{"compound": "orthorhombic CuPS", "space_group": "Pnma", "method": "DFT (r2SCAN)", "volume [Å³/atom]": 17.3}
{"compound": "Be2InGa3Sn2As8", "space_group": "P2", "method": "hybrid DFT (HSE06)", "computed E_g^dir [eV]": 1.21}
{"compound": "cubic ordered CoGa0.5Al0.5", "space_group": "Fm-3m", "method": "DFT (r2SCAN)", "G [GPa]": 118, "Young's modulus E [GPa]": 290}
{"compound": "monoclinic HBO2", "space_group": "P21", "method": "TASK", "computed bandgap energy [eV]": 9.78}
{"compound": "cubic BN", "system": "temperature: 300, grain: 20", "method": "Boltzmann equation in the hybrid HSE06", "average κ_L at 300 K (HSE06, BTE) [W/mK]": 971.28, "smallest principal value of the HSE06 BTE lattice thermal conductivity tensor at 300 K [W/mK]": 971.28, "max/min LTC anisotropy at 300 K (DFT-HSE06 + BTE)": 1.00, "HSE06 mean relative line width of the phonon modes at 300 K from the Peierls-Boltzmann equation [%]": 0.04, "ratio of coherences' conductivity κ_C to total lattice thermal conductivity at 300 K (Boltzmann equation, HSE06) [%]": 0.17, "isotropically averaged κ_ph for 20 nm grains at 300 K at the HSE06 level [W/mK]": 69.2, "expt.": "thermal conductivity 6 W/(cm K), or 600 W/(m K) (cubic, polycrystal)"}
{"compound": "ZnPt2O3", "space_group": "I-4m2", "method": "hybrid DFT (HSE06)", "computed bandgap energy [eV]": 1.61}
{"compound": "triclinic copper titanium oxide (CuTiO3)", "space_group": "P-1", "method": "DFT (r2SCAN)", "computed E_g^dir [eV]": 1.37}
{"compound": "orthorhombic La3SbO3", "space_group": "Fmmm", "system": "gap: HSE06, wavelength: 193, period: 100, width: 30, height: 150", "method": "Meep, on r²SCAN with the gap of HSE06", "polarization extinction ratio (PER) of the wire grid at 193 nm [dB]": 30.1, "wire-grid transmission for the passed polarisation at 193 nm [%]": 29}
{"compound": "La3Cu3BiSb3", "space_group": "C2", "method": "strained cells' stresses (r²SCAN)", "P-wave modulus M as provided to AMSET [GPa]": 136}
{"compound": "orthorhombic hafnium vanadium oxide (HfVO4)", "space_group": "Pca21", "method": "r²SCAN+U", "mass per unit volume [g cm⁻³]": 7.63, "E_compound − E_competing phases [meV atom⁻¹]": 24}
{"compound": "In2Se3", "space_group": "P63mc", "method": "hybrid DFT (HSE06)", "computed bandgap energy [eV]": 0.66, "expt.": "In2Se3 (α): band gap 1.35 eV"}
{"compound": "Pd3SnO8", "space_group": "Pm", "method": "DFT (r2SCAN)", "lattice thermal conductivity along the most conductive direction at 300 K (BTE, r2SCAN) [W/mK]": 67.94}
{"compound": "tetragonal TiAl4 intermetallic", "space_group": "I4/m", "system": "(101) surface", "method": "DFT (r2SCAN)", "workfunction [eV]": 4.42}
{"compound": "NaNi2O4", "space_group": "Pmmn", "method": "r²SCAN+U", "mass per unit volume [g cm⁻³]": 4.41, "E_compound − E_competing phases [meV atom⁻¹]": -8}
{"compound": "tetragonal ordered Cu2Cd0.5Zn0.5SnS4", "space_group": "P-42m", "method": "r²SCAN's bands fitted to HSE06's (with spin-orbit coupling)", "E_CBM − E_VBM of the bands used (HSE06+SOC) [eV]": 1.23}
{"compound": "monoclinic Se6S2", "space_group": "P21/c", "method": "DFT (r2SCAN)", "G [GPa]": 3, "Young's modulus E [GPa]": 8}
{"compound": "monoclinic yttrium zirconium oxide (Y4Zr3O12)", "space_group": "C2/m", "method": "hybrid DFT (HSE06)", "computed bandgap energy [eV]": 4.79}
{"compound": "trigonal hafnium titanium tin boride (Hf3Ti2SnB8)", "space_group": "P3m1", "method": "DFT (PBEsol)", "computed bandgap energy [eV]": 0.00}
{"compound": "trigonal yttrium carbide (Y3C2)", "space_group": "P-3m1", "method": "DFT (r2SCAN)", "line resistivity at 8 nm linewidth and 300 K (square cross-section, r2SCAN with any spin-orbit coupling correction) [μΩ-cm]": 53.4, "Drude relaxation time at 300 K (r2SCAN, with any spin-orbit correction) [fs]": 28.4, "ρ_ph(77 K) from Ziman's formula (r2SCAN, with any SOC correction) [μΩ-cm]": 4.67, "r2SCAN plasma frequency [eV]": 2.03, "(1/ρ)(dρ/dT) of the phonon-limited resistivity at 300 K in r2SCAN with any SOC correction [% per K]": 0.408, "ρ_max/ρ_min over directions (r2SCAN, SOC-corrected where applicable)": 10.15}
{"compound": "cubic MgCuSn intermetallic", "space_group": "F-43m", "system": "wavelength: 800, thickness: 10", "method": "PBEsol, from the optical spectrum", "intraband plasma frequency [eV]": 7.04}
{"compound": "orthorhombic Pd2Cu11Zn7 intermetallic", "space_group": "Pmmm", "system": "(100) surface", "method": "DFT (r2SCAN)", "workfunction [eV]": 4.46}
{"compound": "Ag2HgSnS4", "space_group": "I-42m", "system": "carriers: holes, per-atom: 0.05", "method": "DFT (r2SCAN)", "r2SCAN superconducting transition temperature at a doping of 0.05 holes per atom [K]": 0.0, "r2SCAN superconducting transition temperature from anisotropic theory with 0.05 holes per atom [K]": 0.1, "EPC constant λ at a p-type doping level of 0.05 holes/atom (r2SCAN)": 0.33, "logarithmic average frequency of the Eliashberg function α²F(ω) from r2SCAN with 0.05 doped holes per atom [meV]": 8.4}
{"compound": "rhombohedral thallium lanthanum oxide (TlLaO2)", "space_group": "R-3m", "method": "r²SCANh", "net magnetization [Bohr magnetons per atom]": 0.00}
{"compound": "monoclinic cesium mercury gallium telluride (CsHgGaTe3)", "space_group": "C2/c", "method": "DFT (r2SCAN)", "computed bandgap energy [eV]": 1.25}
{"compound": "SmCuO3", "space_group": "Pnma", "method": "r²SCAN+U with independent particles and r²SCAN+U's gap, at long wavelengths", "Δn(ω→0) in the IPA": 0.575, "zero-frequency IPA refractive index n(0)": 3.10}
{"compound": "orthorhombic ordered Ge0.5Si0.5C", "space_group": "Pmc21", "method": "DD-r²SCANH with spin-orbit coupling", "computed bandgap energy [eV]": 3.33}
{"compound": "LaRu2Si2", "space_group": "I4/mmm", "method": "DFT (r2SCAN)", "G [GPa]": 80, "Young's modulus E [GPa]": 197}
{"compound": "Si2Te3", "space_group": "C2/m", "system": "temperature: 900, bands: hse06, carriers: electrons, doping: 19", "method": "strained cells' levels (r²SCAN, without spin-orbit coupling)", "deformation potential Ξ of the conduction band [eV]": 0.8}
{"compound": "quaternary Heusler MnFeCoSi", "method": "DFT (r2SCAN)", "mass per unit volume [g cm⁻³]": 7.63, "E_compound − E_competing phases [meV atom⁻¹]": 71, "cohesive energy per atom [eV atom⁻¹]": 4.63, "density of states at the Fermi energy [per eV per atom]": 0.30}
{"compound": "YbB", "space_group": "Cmcm", "method": "r²SCAN+D4", "net magnetization [Bohr magnetons per atom]": 0.00}
{"compound": "tetragonal Rb16PdGe7Cl46", "space_group": "I4/mmm", "method": "r²SCAN+rVV10", "G [GPa]": 10, "Young's modulus E [GPa]": 26}
{"compound": "FeTaN2", "space_group": "P63/mmc", "system": "double counting: fixed, bands: r2scan, kelvin: 600", "method": "r²SCAN+DMFT at 600 K with a fixed double counting", "change in resistivity ρ on lowering the assumed scattering rate from Γ to Γ/10 [%]": 87}